Simulation summary

Compound  Space group  System  experiment  Functional  Remark  Result
ordered Mg0.5Cd0.5Co2O4  F-43m  -  -  PBEsol+U  -  electron effective mass m* 0.86 m₀
rock salt hafnium carbide  -  (001) facet, 7.0 Å thick film  HfC (Fm-3m): work function = 3.4 eV  WC+SOC  -  work function 3.90 eV
ordered Cd0.5Hg0.5Te0.375S0.125Se0.5  R3m  -  -  Stillinger-Weber (force field)  -  compression modulus 49 GPa
ordered In0.2Al0.8P0.5Sb0.2As0.3  Cm  -  -  HSE06@PBE  -  calculated E_gap 1.10 eV
boron phosphide  P63/mmc  isolated sheet, number of layers: 2  -  r2SCAN  -  E_vac − E_CBM 4.78 eV
WO2Br2  Pmma  sheet, 2 layers  -  LDA  -  VBM depth below vacuum 6.96 eV
ordered Mo0.5W0.5O3  P4mm  vanadium atom occupying a Mo lattice site, 1/4 substitution  -  HSE03  -  calculated largest energy gap near the Fermi level 0.602 eV; calculated HOMO-LUMO energy gap ΔE_HL 0.000 eV; net spin magnetic moment per cell 0.999 μB; maximum local spin moment 0.107 μB
orthorhombic platinum silicide  Pnma  (001) facet, 8.9 Å thick film  -  PBEsol  -  density of states N(E) averaged over approximately E_F ± 0.2 eV 0.419 states/eV per atom
Al6AsP4Sb  Cm  (010) facet, 6.0 Å thick film  -  PBE  -  work function 4.94 eV
Ga13Ge2  R-3m  point defect Cl_Ga (next to 2 Ge), 1/26 substitution  -  PBEsol  doubtful  density of states N(E) averaged over approximately E_F ± 0.4 eV 0.259 states/eV per atom
As5In6Sb  P31m  -  -  PBE  doubtful: it includes the strain energy of another functional's geometry  ΔE_mix vs. P63mc InSb and P63mc InAs 6.703 meV atom⁻¹
In2MgN4Ti  P-6m2  point defect Ge_In, 1/8 substitution  -  PBEsol  -  length of lattice vector a 3.501 Å; lattice parameter c 9.708 Å; average nearest-neighbor distance at the 4-coordinate dopant site 1.895 Å; lattice volume change on a per-atom basis -2.276 %